DFT results

AsSeI (space group No. 14) | r2SCAN+rVV10 | effective mass of holes at 10° to the bc-plane normal: 1.5 m0 | hole eff. mass (b direction): 1.6 m0 | hole effective mass at 10° from the c axis: 7.9 m0
BaNb4O5F (space group No. 123) | r²SCAN | mean atoms-in-molecules (AIM) charge on Ba: 1.64 e | mean atoms-in-molecules (AIM) charge on Nb: 1.45 e | mean atoms-in-molecules (AIM) charge on O: -1.32 e | mean atoms-in-molecules (AIM) charge on F: -0.83 e
Zn2In2Ga (space group P4/mbm) | r²SCAN | real relative permittivity (n² − k²) at 633 nm: -45 | imaginary part of the dielectric function at 633 nm: 17
AgRhS2 (space group No. 160) | r²SCAN | principal EFG component V_zz at the Ag site: -11.8 ×10²¹ V/m² | EFG asymmetry (Ag): 0.00 | principal EFG component V_zz at the Rh site: 3.86 ×10²¹ V/m² | EFG asymmetry (Rh): 0.00
Ca2Y2Zn3 (space group No. 166) | r²SCAN | λ_dip (reflectance): 570 nm | dip reflectivity R_dip: 42 %
Sr5Au2O8 (space group No. 139) | r2SCAN shifted to the HSE06 gap | long-wavelength limit of the optical refractive index n_∞: 2.07 | electronic contribution to the dielectric constant: 4.28 | index of refraction n for 589 nm light: 2.13 | optical birefringence (λ → ∞): 0.216 | Δn(589 nm): 0.251 | Abbe value: 24
CsP2SeO8 (space group No. 12) | r²SCAN | E_form: -1.73 eV per atom
Ba2MgFe2B2P4O18 (space group P1) | HSE | calculated direct band gap: 4.30 eV
Ni3(P2O7)2 (space group P21/c) | r2SCAN+U | Ni 3d partial density of states at the Fermi level per eV per Ni atom: 0.11 | P 3p partial density of states at the Fermi level per eV per P atom: 0.003 | O 2p partial density of states at the Fermi level per eV per O atom: 0.057
CsCl-type potassium fluoride | r²SCAN | bulk modulus B: 43 GPa; vs observed: bulk modulus = 37 GPa (B2, isothermal, high-pressure phase, extrapolated to zero pressure, static compression)
LaY5In3 (space group No. 193) | r²SCAN | fractional change in magnetic moment per fractional change in volume: 0.34 | inverse volume compressibility: 52.7 GPa
Au4Al3 (space group No. 139) | r²SCAN | minimum Au–Al interatomic distance: 2.59 Å
LaCu4P3 (space group P4/mmm) | r²SCAN | mean atoms-in-molecules (AIM) charge on La: 1.63 e | mean atoms-in-molecules (AIM) charge on Cu: 0.28 e | mean atoms-in-molecules (AIM) charge on P: -0.91 e
Mg2Pd2Bi (space group No. 127) | r²SCAN | principal EFG component V_zz at the Mg site: 1.56 ×10²¹ V/m² | EFG asymmetry (Mg): 0.52 | Mg NQCC (absolute value): 7.52 MHz | max. NQR freq. (Mg): 2.15 MHz | principal EFG component V_zz at the Pd site: -1.81 ×10²¹ V/m² | EFG asymmetry (Pd): 0.30
Cs2Ag2MnBr6 (space group No. 166) | HSE | largest sphere-integrated Mn moment magnitude: 4.54 μ_B
LiTl2SnBr5 (space group No. 36) | r2SCAN+rVV10 | calculated spin-orbit-corrected direct band-gap energy: 2.53 eV
CaPdPt2Si2 (space group No. 164) | r²SCAN | plasma energy: 6.03 eV | root mean square (RMS) electron velocity on the Fermi surface: 8.45 ×10⁵ m/s | ρ_0 × λ: 12.9 ×10⁻¹⁶ Ω m² | minimum plasma energy ħω_p: 2.69 eV | largest intraband plasma frequency: 7.13 eV | resistivity scaling figure of merit ρλ for the best axis: 9.84 ×10⁻¹⁶ Ω m²
Ca2P2S6 (space group C2/m) | r2SCAN+rVV10 | average Bader volume of Ca: 13.5 Å³ | average Bader volume of P: 10.8 Å³ | average Bader volume of S: 32.2 Å³
LiZnF3 (space group R3c) | r2SCAN shifted to the HSE06 gap | long-wavelength limit of the optical refractive index n_∞: 1.46 | electronic contribution to the dielectric constant: 2.14 | index of refraction n for 589 nm light: 1.47 | optical birefringence (λ → ∞): 0.005 | Δn(589 nm): 0.005 | Abbe value: 97
Ca2MgAu2Ga3 (space group No. 8) | r²SCAN | Ca 3d partial density of states at the Fermi level per eV per Ca atom: 0.41 | Au 5d partial density of states at the Fermi level per eV per Au atom: 0.076 | Ga 4s partial density of states at the Fermi level per eV per Ga atom: 0.045 | Ga 4p partial density of states at the Fermi level per eV per Ga atom: 0.50
Bi2GeO5 (space group No. 8) | r²SCAN | shear modulus G: 19.8 GPa | elastic modulus (E): 52.0 GPa | Poisson ratio (ν): 0.31 | ρ_calc: 7.28 g cm⁻³ | inverse volume compressibility: 35.6 GPa | universal anisotropy: 3.5
ScPdSn (space group P-62m) | r²SCAN | minimum Pd–Sn interatomic distance: 2.73 Å | minimum Sc–Pd interatomic distance: 2.93 Å
Ca5Au2Ge (space group No. 140) | r²SCAN | principal EFG component V_zz at the Ge site: 2.28 ×10²¹ V/m² | EFG asymmetry (Ge): 0.00 | Ge NQCC (absolute value): 10.8 MHz | max. NQR freq. (Ge): 1.80 MHz
BiInRuO6 (space group No. 163) | r²SCAN | plasma energy: 1.37 eV | root mean square (RMS) electron velocity on the Fermi surface: 2.36 ×10⁵ m/s | ρ_0 × λ: 81.9 ×10⁻¹⁶ Ω m² | minimum plasma energy ħω_p: 1.27 eV | largest intraband plasma frequency: 1.41 eV | resistivity scaling figure of merit ρλ for the best axis: 79.1 ×10⁻¹⁶ Ω m²
Sr2Rh4GeAs3 (space group No. 115) | r²SCAN | arsenic 4s occupation number per atom: 1.6 | arsenic 4s band centre (filled states only, Fermi level at zero): -11.90 eV | arsenic 4p occupation number per atom: 3.7 | arsenic 4p band centre (filled states only, Fermi level at zero): -4.16 eV
Ge3Te4 (space group No. 166) | HSE | calculated electronic band gap: 0.00 eV
Tl3F4 (space group No. 166) | HSE | calculated direct band gap: 3.87 eV | calculated band gap including spin-orbit coupling: 3.78 eV | calculated spin-orbit-corrected direct band-gap energy: 3.84 eV
plutonium oxide chloride (PuOCl) (space group No. 166) | r2SCAN+rVV10 shifted to the HSE06 gap | n_o(589 nm): 2.20 | real part of the refractive index for E ∥ c at 589 nm: 1.97
Dy2CuB8O16 (space group No. 14) | r2SCAN+U | average Bader volume of Dy: 13.1 Å³ | average Bader volume of Cu: 9.2 Å³ | average Bader volume of B: 1.4 Å³ | average Bader volume of O: 13.6 Å³
Ti2RhIr (space group Cmmm) | r²SCAN | average Bader volume of Ti: 9.2 Å³ | average Bader volume of Rh: 19.1 Å³ | average Bader volume of Ir: 21.6 Å³
Ba3Te2 (space group R-3m) | r2SCAN+rVV10 | atomic volume: 50.5 Å3/atom
PbSb2O6-type calcium metaantimonate | r2SCAN shifted to the HSE06 gap | long-wavelength limit of the optical refractive index n_∞: 1.81 | electronic contribution to the dielectric constant: 3.28 | index of refraction n for 589 nm light: 1.84 | optical birefringence (λ → ∞): 0.063 | Δn(589 nm): 0.066 | Abbe value: 47